Computed values

## Sr4Mg3Zn2 in C2/m, (110) surface, 17.0 Å film
PBEsol results
surface energy σ: 0.68 J m⁻²

## Rh₂Co₃(101) surface in I4/mmm, 10.3 Å thick
WC results
remark: doubtful: it includes the strain energy of another functional's geometry
surface energy σ: 2.90 J m⁻²

## YIrGa(001) surface in Pnma, 11.5 Å thick
r2SCAN+SOC results
surface energy σ: 1.59 J m⁻²

## RuRh₂Pt(100) surface in I4/mmm, 7.6 Å thick
r2SCAN+SOC results
remark: doubtful: it includes the strain energy of another functional's geometry
surface energy σ: 2.75 J m⁻²

## MgCuAs(10-10) surface in P6₃mc, 7.1 Å thick
BEEF-vdW results
remark: doubtful: it includes the strain energy of another functional's geometry
surface energy σ: 0.93 J m⁻²

## Cu₂CdSiSe₃Te(010) surface in Cm, 12.3 Å thick
HSE06 results
surface energy σ: 0.40 J m⁻²

## AgCu₄Zn₅(110) surface in P4/mmm, 8.1 Å thick
PBEsol results
surface energy σ: 1.36 J m⁻²

## MgPb₂SSe₂(100) surface in Imm2, 8.1 Å thick
LDA results
remark: doubtful: it includes the strain energy of another functional's geometry
surface energy σ: 0.56 J m⁻²